Calculated properties

Compound; Symmetry; Case; Method; Remark; Result
monoclinic zirconia; P2₁/c, #14; C-on-O substitution (C_O), charge +3, at a 3-fold site of O, C1 symmetry, local vibrational mode: the 2nd highest of 2, mainly a stretch of O-C; HSE06 at r²SCAN's lattice; its lab check passed, but had no case like this; harmonic wavenumber 1014 cm-1
bare Ag(111); -; ordered monolayer of the thiol C4H10S (R-SH → RS* + ½ H2, R = butyl); rev-vdW-DF2; "this kind of calculation missed its lab check; without the metal adatoms that real thiolates bind"; packing density with the lowest energy per molecule (out of 3.97, 4.63 and 5.56) 3.97 molecules/nm²
amorphous In-Ga-Zn oxide (In:Ga:Zn = 2:2:1); -; "O atom (bonded to 1 In and 2 Ga; 1.77 Å from the defect) at interstitial H (charge -1; as a hydroxyl; nearest metals Ga at 2.3 Å, In at 2.4 Å, In at 2.4 Å, Zn at 2.5 Å and Ga at 2.5 Å)"; DFT (r2SCAN); "not checked against measurements; a learned potential made the glass; it may ionize in a larger cell; metals trap two of the electrons, and in HSE06 such forms are almost never as stable as charge +1; without the cell's charged background, about 0.2 eV higher per unit of positive charge; with the core hole its sign may differ"; "initial-state O 1s binding-energy shift (relative to its element's mean in the defect-free film) 0.32 eV; initial-state O 1s binding-energy shift (relative to the same atom without the defect) 0.08 eV"
gas-phase dissociative ionization e⁻ + Si(allyl)H3 → SiH3⁺ + allyl + 2 e⁻; -; -; ωB97M-V//ωB97X-D3(BJ); not checked against measurements; thermochemical threshold energy at 0 K 11.07 eV
loss of F⁻ from HfFCl on gas-phase electron attachment to leave neutral HfCl; -; -; PBE0-D3(BJ)//ωB97X-D3(BJ); not checked against measurements; thermochemical threshold energy at 0 K 3.53 eV
interstitial hydrogen near the interface of a HfO₂/SiO₂ stack on Si₀.₇₅Ge₀.₂₅(001) strained to the Si lattice; -; 1.6 Å into the amorphous SiO2 from interface 1, the upper (001) face of Si0.75Ge0.25 against SiO2, bonded to 1 O at charge +1, bonded to 1 Si at charge -1, Fermi level at the VBM of Si0.75Ge0.25, against H2 molecules; hybrid DFT (HSE06); "one site in one model; not checked against measurements"; formation energy (charge -1) 1.04 eV
Sn segregated to the coincidence interface between Cu(111) and C-terminated 3C-SiC(-1-1-1); -; most compressed Cu site, solute density 1/0.72 nm⁻², coincidence cell 13:9, twist 13.9°, ε(SiC) = -1.4%, -1.4%; DFT (r2SCAN); "not checked against measurements; an idealized interface, with no sites tried inside the SiC"; segregation energy from a substitutional site in bulk Cu (negative if bound) -0.30 eV
gaseous AlF3; -; -; ωB97X-D3(BJ); -; dipole moment 0.00 D
orthorhombic (oIII, Pca2_1) HfO₂ with 1.56% of its oxygen sites left vacant without charge compensation; -; (001) film at -2% biaxial strain, Hf32O63 cell, uniform polarization reversal with the polar and spacer layers swapping roles; HSE06 on r²SCAN+rVV10 geometries; not checked against measurements; switching barrier 78.3 meV per formula unit
the gas-phase reaction HfI4 + Si(OCH3)(OSiH3)3 → Hf(CH3O)I3 + SiI(OSiH3)3; -; "second reactant: a molecular model of a methoxy group; surface modeled: silica"; ωB97X-D3(BJ); -; "Hf-I distance (reacting bond in the first reactant) 2.64 Å; Hf-I Mayer bond order (reacting bond in the first reactant) 1.26; Hirshfeld charge on the Hf in the first reactant 0.39 e; Si-O distance (reacting bond in the second reactant) 1.62 Å; Si-O Mayer bond order (reacting bond in the second reactant) 1.24; Hirshfeld charge on the Si at the reaction site in the second reactant 0.6 e"
hafnium-doped R3m InGaZnO₄ with a dopant concentration of 1.4×10²¹ cm⁻³ (11.1% of the zinc sites); -; crystalline, Ga and Zn in distinct layers, ordered neutral dopants, lattice constants fixed at pristine r2SCAN values, SOC neglected; LAK on r²SCAN geometries; the same calculation in HSE06 missed its lab check; calculated change in the band gap on doping (between the host-like band edges) 0.149 eV
wurtzite AlN with 4.17% Li and 4.17% V on the cation sublattice; -; stress-free, Al₄₄Li₂V₂N₄₈ SQS supercell, one configuration, monodomain; DFT (PBEsol); not checked against measurements; "piezoelectric constant e33 1.72 C/m²; piezoelectric constant e31 -0.62 C/m²; piezoelectric constant e15 -0.29 C/m²; piezoelectric constant e31,f of a clamped film -1.21 C/m²"